Calculated properties

At the PBEsol level, SnGeSi4N8 in Pm (+1.5% uniaxial strain along [001]) shows an a-axis lattice constant of 7.754 Å, a unit-cell parameter b of 3.015 Å, a length of lattice vector c of 8.019 Å, a D$_{calc}$ of 4.214 g/cc, a ⟨d$_{NN}$⟩ of 1.765 Å and a smallest first-neighbour distance of nitrogen of 1.699 Å. According to r2SCAN+SOC, Ti$_2$CSi in Pmmn (P = 3 GPa) has a mean atomic volume of 13 Å³/atom. According to PBE, Pt$_2$RuNiSi$_4$ in Pm has a D$_{calc}$ of 9.667 g/cc, a ⟨d$_{NN}$⟩ of 2.400 Å, an a-axis lattice constant of 5.520 Å, a unit-cell parameter b of 3.351 Å, a length of lattice vector c of 6.149 Å and a β angle of the conventional unit cell of 90.01 °. At the PBEsol level, FeB-type hafnium monosilicide ((001) in-plane biaxial strain of -3%, no out-of-plane cell relaxation) shows a density of states within about 0.2 eV of the Fermi energy of 0.237 states/eV per atom. At the PBEsol level, ordered Mg$_{0.5}$Zn$_{0.5}$Se in P$\bar{4}$m2 shows a reciprocal of the direction-averaged inverse hole effective mass of 0.334 m_0. According to r2SCAN, Si2GeSn in P3m1 (remark: without LO-TO splitting) has a top zone-centre optical mode of 457 cm⁻¹. At the revPBE level, cubic BZO in Pm$\bar{3}$m (uniaxial strain ε = +1.2% along [111]) shows a lowest optical-branch frequency at the BZ center (negative for an imaginary mode) of 84.62 cm⁻¹. According to PBEsol0, YIn$_2$N$_3$ in P$\bar{3}$m1 has a calculated VBM–CBM gap of 2.4 eV.